| formula | system | theory | remark | intrinsic switching field from the maximum slope of the energy path, forward [MV/cm] | intrinsic coercive field from the maximum slope of the switching path, backward [MV/cm] |
|---|---|---|---|---|---|
| HfO₂ (polar orthorhombic, No. 29) doped with Sr and Nb on 3.12% and 6.25% of the cation sites respectively | zero stress, single Hf₂₉Nb₂SrO₆₄ SQS, homogeneous polarization switching via Pbcm, O ions crossing the cation planes | LDA | the same calculation in r2SCAN+rVV10 missed its lab check; real films switch at far lower fields | 19.1 | 20.0 |
| polar orthorhombic (Pca21) ZrO2 with Er on 6.25% of the cation sites and compensating vacancies on 1.56% of the O sites | (111) film at +2% biaxial strain, one quasi-random Zr30Er2O63 cell, uniform polarization reversal through the tetragonal structure | LDA | the same calculation in r2SCAN+rVV10 missed its lab check; real films switch at far lower fields | 6.8 | 5.7 |
| Al₀.₆₇Sc₀.₃₃N (wurtzite), Y content 16.7% of cation sites | (0001) film, +2% biaxial strain, Al₂₄Sc₁₆Y₈N₄₈ SQS cell, homogeneous polarization switching via the h-BN-like structure | r2SCAN+rVV10 | this method missed its lab check; real films switch at far lower fields | 12.0 | 12.2 |
| ZnO (wurtzite), Ca content 8.33% of cation sites | (0001) film, -1% biaxial strain, Zn₄₄Ca₄O₄₈ SQS cell, homogeneous polarization switching via the h-BN-like structure | r2SCAN | the same calculation in r2SCAN+rVV10 missed its lab check; real films switch at far lower fields | 31.7 | 31.6 |